The (11-20) surface of In4AlN3P2 (space group R3m) (5.5 Å film) was studied in BEEF-vdW (remark: doubtful: it includes the strain energy of another functional's geometry), where its surface formation energy equals 0.57 J m-2.

The (11-20) surface of B2PSb (space group R3m) (8.6 Å film) was studied in DFT-r2SCAN, where its surface formation energy equals 1.12 J m-2.

The (100) face of Ca2Pd6Sb (space group C2/m) (4.7 Å thick) was studied in PET-MAD-S 1.6 (machine-learned potential), where its surface formation energy equals 1.21 J m-2.

The (100) face of Nb6WPd (space group I4/mmm) (4.6 Å thick) was studied in DFT-r2SCAN, where its surface formation energy equals 2.35 J m-2.

The (100) face of GeO2 (space group Pnma) (4.8 Å thick) was studied in DFT-HSE06, where its surface formation energy equals 1.01 J m-2.

The (11-20) face of TaNbC (space group P3m1) (7.8 Å thick) was studied in DFT-HSE06 (remark: doubtful: it includes the strain energy of another functional's geometry), where its surface formation energy equals 3.59 J m-2.

The (100) face of HfCo4As2 (space group P42/mnm) (7.0 Å thick) was studied in HISS (remark: doubtful: it includes the strain energy of another functional's geometry), where its surface formation energy equals 1.29 J m-2.

The (001) surface of Mg5YAg6 (space group P2/m) (14.2 Å film) was studied in DFT-PBEsol, where its surface formation energy equals 0.96 J m-2.

The (11-20) surface of Ga4BP4Sb (space group R3m) (3.8 Å film) was studied in DFT-PBEsol, where its surface formation energy equals 0.42 J m-2.

The (100) face of SrFeRhAs2 (space group I-4m2) (6.0 Å thick) was studied in PET-OMat-S (machine-learned potential), where its surface formation energy equals 0.98 J m-2.

Within PET-OMat-S (machine-learned potential), the (010) face of BaAg2VS4 (space group I222) (7.0 Å thick) is found to have a surface formation energy of 0.18 J m-2.

The (101) face of Sr2CaAu2 (space group P4/mbm) (11.8 Å thick) was studied in BLYP (remark: doubtful: it includes the strain energy of another functional's geometry), where its surface formation energy equals 0.71 J m-2.

The (010) surface of Na5InO4 (space group Pmmn) (3.8 Å film) was studied in DFT-r2SCAN, where its surface formation energy equals 0.86 J m-2.

The (001) face of MgCo4Ge6 (space group I-42m) (8.6 Å thick) was studied in DFT-r2SCAN, where its surface formation energy equals 1.47 J m-2.

The (10-10) face of YPtNi (space group P-62m) (5.9 Å thick) was studied in r2SCAN+rVV10 (remark: doubtful: it includes the strain energy of another functional's geometry), where its surface formation energy equals 1.96 J m-2.

The (100) face of Nb8Ir (space group I4/mmm) (14.5 Å thick) was studied in DFT-PBEsol, where its surface formation energy equals 3.04 J m-2.

Within DFT-HSE06, the (111) face of Ti3In (space group Pm-3m) (7.1 Å thick) (remark: doubtful: it includes the strain energy of another functional's geometry) is found to have a surface formation energy of 1.86 J m-2.

The (010) face of Al5NAs4 (space group Cm) (5.8 Å thick) was studied in DFT-HSE06, where its surface formation energy equals 0.77 J m-2.

The (11-20) face of InBiTe2 (space group R3m) (11.0 Å thick) was studied in SevenNet-0 (machine-learned potential), where its surface formation energy equals 0.20 J m-2.

The (11-20) face of Hf2ZnC (space group R-3m) (9.7 Å thick) was studied in DFT-PBEsol, where its surface formation energy equals 2.48 J m-2.

Within DFT-r2SCAN, the (110) face of Cu2HgGeSe2Te2 (space group Fmm2) (6.0 Å thick) is found to have a surface formation energy of 0.46 J m-2.

Within DFT-HSE06, the (100) face of WCo2Pt (space group I-4m2) (3.7 Å thick) (remark: doubtful: it includes the strain energy of another functional's geometry) is found to have a surface formation energy of 2.28 J m-2.

Within DFT-PBEsol, the (100) face of Fe4Pt2Pd2Ni (space group C2/m) (5.4 Å thick) is found to have a surface formation energy of 2.23 J m-2.

The (11-20) surface of corundum-type In2O3 (space group R-3c) (8.3 Å film) was studied in MACE-MPA-0 (machine-learned potential), where its surface formation energy equals 1.21 J m-2.

Within DFT-PBEsol, the (100) surface of Nb4W5 (space group I4/mmm) (14.4 Å film) is found to have a surface formation energy of 3.90 J m-2.

Within DFT-PBEsol, the (11-20) face of AgInSe2 (space group R3m) (8.6 Å thick) is found to have a surface formation energy of 0.23 J m-2.

The (100) surface of Cs2NbSeCl5 (space group I4mm) (7.3 Å film) was studied in GAM, where its surface formation energy equals 0.10 J m-2.

Within DFT-PBEsol, the (100) face of CsAgCl2 (space group P4/nmm) (7.4 Å thick) is found to have a surface formation energy of 0.20 J m-2.

Within DFT-PBEsol, the (110) face of Hf5In (space group P4/mmm) (8.8 Å thick) is found to have a surface formation energy of 1.72 J m-2.

Within DFT-PBEsol, the (010) face of CaCuBi (space group Pnma) (9.2 Å thick) is found to have a surface formation energy of 0.78 J m-2.

The (100) surface of Cs2AgCuBr6 (space group I4/mmm) (3.7 Å film) was studied in DFT-PBEsol, where its surface formation energy equals 0.18 J m-2.

Within DFT-HSE06, the (10-10) surface of Sc3RhGa3Si2 (space group P-62m) (5.7 Å film) (remark: doubtful: it includes the strain energy of another functional's geometry) is found to have a surface formation energy of 1.49 J m-2.